First-principles data

G₀W₀@r²SCAN + r²SCAN relaxation energies predicts that an Ag atom occupying an Al lattice site in rhombohedral perovskite lanthanum aluminum oxide (remark: less sure for a partly filled d or f shell; r2SCAN misplaces the host's 4f levels; the host's gap may be too narrow; not converged with the cell's size; not checked against measurements) has a (+2/+1) CTL above the VBM of 1.17 eV and a (-1/-2) CTL above the VBM of 3.17 eV. hybrid DFT (HSE06) predicts that a vacancy–Mg defect pair (Vac_C–Mg_C) in carbon (space group Fd-3m, No. 227) (lowest formation energy configuration for each q) (remark: the spin is unsure) has a (0/-1) CTL above the VBM of 2.36 eV, a dε(0/-1)/dP, referenced to the VBM of 0 meV/GPa and a rate of change with pressure of EC − ET for the (0/-1) level of 5 meV/GPa. DD-RSH-CAM predicts that a Sr atom occupying a B lattice site in zinc-blende boron nitride (remark: not converged with the cell's size; this method missed its lab check) has a (0/-1) CTL above the VBM of 2.38 eV and a (0/-1) CTL below the CBM of 4.16 eV. DFT (r2SCAN) gives an In–Ga defect pair (In_Si–Ga_Si) in diamond cubic elemental silicon (spin-polarized, total moment 1 μB at charge state -1 and 0 μB at charge state -2) (remark: the pair isn't bound at some charges; one charge would lose its carrier to a band; this method missed its lab check) a (-1/-2) CTL above the VBM of 0.87 eV and a (-1/-2) CTL below the CBM of -0.10 eV. HISS predicts that Sb on N's site in wurtzite AlN (space group P63mc) (net spin 2 μB at charge +2 and 1 μB at charge +1) (remark: the spin is unsure; this method missed its lab check) has a (+2/+1) CTL above the VBM of 1.74 eV and a (+2/+1) CTL below the CBM of 4.88 eV. hybrid DFT (HSE06) gives a vacancy–Ga defect pair (Vac_O–Ga_Al) in α-aluminium oxide (space group R-3c, No. 167) (spin-polarized, total moment 0 μB at charge state 0 and 1 μB at charge state -1) a (0/-1) CTL above the VBM of 7.17 eV and a (0/-1) CTL below the CBM of 0.95 eV. hybrid DFT (HSE06) predicts that Bi on Y's site in cubic Y2O3 (space group Ia-3) (on the Y site with 6 O neighbours at a mean 2.28 Å, net spin 1 μB at charge -1 and 0 μB at charge -2, in a metastable form at charge -2) (remark: one charge is never the lowest (negative U)) has a (-1/-2) CTL above the VBM of 4.60 eV and a (-1/-2) CTL below the CBM of 1.05 eV. hybrid DFT (HSE06) predicts that Sn on Cd's site in zinc-blende CdTe (space group F-43m) (in its lowest form at each charge) (remark: not checked against measurements) has a (+2/+1) CTL above the VBM of 0.66 eV, a dε(+2/+1)/dP, referenced to the VBM of -6 meV/GPa and a rate of change with pressure of EC − ET for the (+2/+1) level of 92 meV/GPa. As measured, CdTe (F-43m) has a defect level above the valence band of 0.8 eV (for Sn, deep donor, Sn2+/3+ level). dielectric-dependent range-separated hybrid r²SCAN gives an adatom of Ni on free-standing monolayer SnSe (puckered) (remark: the same atoms are lower as another defect; such values missed their lab check) a (+1/0) CTL above the VBM of 0.75 eV, a (+1/0) CTL below the CBM of 1.44 eV, a position of the +1/0 defect transition level relative to E_vac of -4.33 eV, a (0/-1) CTL above the VBM of 1.68 eV, a (0/-1) CTL below the CBM of 0.52 eV and a position of the 0/-1 defect transition level relative to E_vac of -3.41 eV. dielectric-dependent range-separated hybrid r²SCAN predicts that in-plane Te_S + V_S pair in a suspended 2H-WS₂ monolayer (remark: such values missed their lab check) has a (0/-1) CTL above the VBM of 2.26 eV, a (0/-1) CTL below the CBM of 0.67 eV and a position of the 0/-1 defect transition level relative to E_vac of -4.17 eV. hybrid DFT (HSE06) gives a vacancy–Ba defect pair (Vac_O–Ba_Hf) in m-hafnium dioxide (3-fold Hf-coordinated O site, mean distance 2.08 Å, total magnetic moment 1 μB for q = +1 and 0 μB for q = 0) (remark: one charge is never the lowest (negative U)) a (+1/0) CTL above the VBM of 0.70 eV and a (+1/0) CTL below the CBM of 5.02 eV. hybrid DFT (HSE06) predicts that an As vacancy defect in zinc-blende aluminium arsenide (spin-polarized, total moment 1 μB at charge state 0 and 0 μB at charge state -1) (remark: one charge is never the lowest (negative U)) has a (0/-1) CTL above the VBM of 1.20 eV and a (0/-1) CTL below the CBM of 0.88 eV. G₀W₀@r²SCAN + r²SCAN relaxation energies gives a Se atom occupying an O lattice site in paratellurite (tellurium(IV) oxide) (remark: the host's gap may be too narrow; the carriers probably lie mostly on the host's atoms; not converged with the cell's size; not checked against measurements) a (0/-2) CTL above the VBM of 3.52 eV. hybrid DFT (HSE06) gives Ba on Zr's site in monoclinic ZrO2 (space group P21/c) (net spin 1 μB at charge +1 and 0 μB at charge 0) (remark: the same atoms are lower as another defect) a (+1/0) CTL above the VBM of 0.73 eV and a (+1/0) CTL below the CBM of 4.56 eV. DD-r²SCAN gives a Si-on-Hf antisite defect in zircon-type hafnium orthosilicate (spin-polarized, total moment 1 μB at charge state -1 and 0 μB at charge state -2) a (-1/-2) CTL above the VBM of 6.44 eV and a (-1/-2) CTL below the CBM of 2.14 eV. HISS predicts that a vacancy–F defect pair (Vac_O–F_O) in alpha-quartz silicon dioxide (space group P3₂21, No. 154) (total magnetic moment 1 μB for q = +2 and 0 μB for q = +1, metastable configuration at q = +2) (remark: one charge is never the lowest (negative U); the pair isn't bound at some charges; this method missed its lab check) has a (+2/+1) CTL above the VBM of 0.64 eV and a (+2/+1) CTL below the CBM of 8.33 eV. DD-r²SCAN gives interstitial C in 3C-SiC (space group F-43m) (net spin 1 μB at charge +1 and 2 μB at charge 0) (remark: the spin is unsure) a (+1/0) CTL above the VBM of 1.77 eV and a (+1/0) CTL below the CBM of 0.84 eV. r²SCAN+rVV10 gives substitutional Mn on the Mo site with an adjacent H adatom in freestanding single-layer 2H-MoTe₂ (remark: the same atoms are lower as another defect; such values missed their lab check) a (-1/-2) CTL above the VBM of 1.72 eV, a (-1/-2) CTL below the CBM of -0.55 eV and a position of the -1/-2 defect transition level relative to E_vac of -3.36 eV. DD-r²SCAN predicts that a Be–Mn defect pair (Beᵢ–Mn_Ga) in wurtzite gallium(III) nitride (lowest formation energy configuration for each q) (remark: not checked against measurements) has a (+2/+1) CTL above the VBM of 0.93 eV, a dε(+2/+1)/dP, referenced to the VBM of 2 meV/GPa and a rate of change with pressure of EC − ET for the (+2/+1) level of 35 meV/GPa. DFT (r2SCAN) gives an interstitial Mn in porous organosilicate glass (SiCOH) (methyl:Si ratio 2:3) (averaged over cells with only the lowest-energy site of each counted) (remark: not checked against measurements; the glass is a bond-switching model) a (+2/+1) CTL above the VBM of 2.58 eV and a (+1/0) CTL above the VBM of 3.13 eV. r²SCAN with HSE06 band edges + a polaron self-interaction correction predicts that a K atom occupying an Al lattice site in GaAl₃P₄ (space group P-43m, No. 215) (atomically ordered alloy) (remark: a charge may not be stable) has a (-1/-2) CTL above the VBM of 1.61 eV and a (-1/-2) CTL below the CBM of 0.70 eV. r²SCAN+rVV10 on r²SCAN geometries predicts that an additional iridium atom in an amorphous SiOCN matrix containing 11% hydrogen (averaged over cells with only the lowest-energy site of each counted) (remark: not checked against measurements; the glass is a bond-switching model; inside a band) has a (+2/+1) CTL above the VBM of -0.25 eV. hybrid DFT (HSE06) predicts that an Y–Y defect pair (Y_Zr–Y_Zr) in zircon-type ZrSiO₄ (lowest formation energy configuration for each q) (remark: the pair may not be bound; not checked against measurements) has a (-1/-2) CTL above the VBM of 0.76 eV, a dε(-1/-2)/dP, referenced to the VBM of 1 meV/GPa and a rate of change with pressure of EC − ET for the (-1/-2) level of 26 meV/GPa. rev-vdW-DF2 gives Mn on W's site beside O on Se's site in free-standing monolayer 2H-WSe2 (remark: its spin or shape changed in this method; such values missed their lab check) a (-1/-2) CTL above the VBM of 2.32 eV, a (-1/-2) CTL below the CBM of -0.73 eV and a position of the -1/-2 defect transition level relative to E_vac of -2.99 eV.